AM05 gives Sr₅CaZn₆(0 1 0) surface [Cmmm] (8.0 Å film) a mean density of states in a window of roughly ±0.2 eV centred on E_F of 0.660 states/eV per atom.